First-principles data

Ga2CGe (space group P63/mmc) | DFT (PBE) | mass density: 6.328 g/cm^3 | average nearest-neighbour interatomic distance: 2.333 angstrom | a: 3.210 angstrom | c: 13.18 angstrom | ⟨dNN⟩ (Ga site, 3-fold coordination): 2.152 angstrom
monoclinic ZrNbO4 (space group P2_1) | DFT (PBEsol) | mass density: 6.163 g/cm^3 | average nearest-neighbour interatomic distance: 2.064 angstrom | a: 5.063 angstrom | unit cell dimension b: 5.113 angstrom | c: 5.275 angstrom | conventional unit-cell parameter β: 101.7 °
cubic KSrHfBiO6 (space group F-43m) | DFT (PBE) | mass density: 6.943 g/cm^3 | average nearest-neighbour interatomic distance: 2.253 angstrom | a: 8.358 angstrom | ⟨dNN⟩ (Hf site, 6-fold coordination): 2.073 angstrom
Cu (space group Fm-3m), -1.5% biaxial strain in the (110) plane | DFT (PBE) | mass density: 8.928 g/cm^3 | average nearest-neighbour interatomic distance: 2.530 angstrom | min. Cu–1NN distance: 2.530 angstrom | maximum first-shell bond length around copper: 2.612 angstrom | strain along the (110) plane normal: 1.710 % [experimental value: unstrained Cu (fcc, Fm-3m): density 8.9 g/cm³]
Pb3SiGe4 (space group P3m1) | DFT (PBE) | mass density: 6.814 g/cm^3 | average nearest-neighbour interatomic distance: 2.636 angstrom | a: 3.909 angstrom | c: 17.32 angstrom | ⟨dNN⟩ (Pb site, 4-fold coordination): 3.223 angstrom
orthorhombic TaTi3O8 (space group C222) | DFT (PBE) | mass density: 5.163 g/cm^3 | average nearest-neighbour interatomic distance: 1.972 angstrom | a: 5.473 angstrom | unit cell dimension b: 9.713 angstrom | c: 5.475 angstrom | ⟨dNN⟩ (Ta site, 6-fold coordination): 1.994 angstrom
tetragonal ordered Cd0.5Zn0.5S (space group P-4m2) | DFT (PBE) | mass density: 4.370 g/cm^3 | average nearest-neighbour interatomic distance: 2.422 angstrom | a: 4.000 angstrom | c: 5.746 angstrom | shortest Cd–X distance (X any atom): 2.551 angstrom
monoclinic Sc2In2YAlN6 (space group Cm) | DFT (PBE) | mass density: 4.838 g/cm^3 | average nearest-neighbour interatomic distance: 2.061 angstrom | a: 6.134 angstrom | unit cell dimension b: 10.65 angstrom | c: 10.92 angstrom | conventional unit-cell parameter β: 90.09 °